* cubic Cs₂InSnF₆ [Fm3̄m, #225]: PBEsol mass per unit volume 5.07 g cm⁻³, formation energy with respect to competing phases 125 meV per atom, DOS(E_F) 0.30 per eV per atom
* orthorhombic Sc₃Al₈Ge [Pmmm, #47], no spin: r²SCAN mass per unit volume 3.43 g cm⁻³, cohesive energy (E_coh) 4.18 eV/atom, DOS(E_F) 0.314 per eV per atom
* cubic ZnIr₂Se₄ [Fd3̄m, #227]: r2SCAN+rVV10 mass per unit volume 8.90 g cm⁻³, formation energy with respect to competing phases 38 meV per atom, cohesive energy (E_coh) 4.42 eV/atom
* rhombohedral ZnAl₂Si₄P₂S [R3m, #160]: r²SCAN mass per unit volume 2.66 g cm⁻³, formation energy with respect to competing phases 54 meV per atom, cohesive energy (E_coh) 4.15 eV/atom
* orthorhombic BaMgSiS₄ [Ama2, #40]: r²SCAN mass per unit volume 2.92 g cm⁻³, formation energy with respect to competing phases 11 meV per atom, cohesive energy (E_coh) 4.49 eV/atom
* cubic BeSn₃RuF₄ [P4̄3m, #215]: r2SCAN+rVV10 mass per unit volume 6.03 g cm⁻³, cohesive energy (E_coh) 4.55 eV/atom
* orthorhombic IrGeAs [Pmn2₁, #31]: r2SCAN+rVV10 mass per unit volume 11.13 g cm⁻³, formation energy with respect to competing phases 2 meV per atom, cohesive energy (E_coh) 5.32 eV/atom
* rhombohedral YScSe₂ [R3m, #160]: r²SCAN mass per unit volume 5.43 g cm⁻³, formation energy with respect to competing phases 11 meV per atom, cohesive energy (E_coh) 5.21 eV/atom, DOS(E_F) 0.25 per eV per atom
* trigonal RaPb₂ [P3̄m1, #164]: r²SCAN mass per unit volume 8.76 g cm⁻³, formation energy with respect to competing phases -35 meV per atom, cohesive energy (E_coh) 2.94 eV/atom, DOS(E_F) 0.03 per eV per atom
* tetragonal Hf₂TiO₆ [I4₁/a, #88]: r²SCAN mass per unit volume 8.57 g cm⁻³, formation energy with respect to competing phases 35 meV per atom, cohesive energy (E_coh) 7.44 eV/atom
* Hf2B2N [P-6m2]: r²SCAN mass per unit volume 12.32 g cm⁻³, formation energy with respect to competing phases 10 meV per atom, cohesive energy (E_coh) 7.38 eV/atom, DOS(E_F) 0.14 per eV per atom
* tetragonal KBa₃POTe [I4mm, #107]: r²SCAN mass per unit volume 4.29 g cm⁻³, formation energy with respect to competing phases 29 meV per atom, cohesive energy (E_coh) 4.00 eV/atom